First-principles data

Crystal  Space group  Theory  Number of electrons in occupied 4d states per Pd atom  Occupied Pd 4d band centre relative to the VBM [eV]  Number of electrons in occupied 4d states per Zr atom  Occupied Zr 4d band centre relative to the VBM [eV]  Number of electrons in occupied 2p states per F atom  Occupied F 2p band centre relative to the VBM [eV]
F6 Pd1 Zr1  No. 148  r2SCAN meta-GGA  8.2  -1.25  1.5  -4.43  5.6  -3.47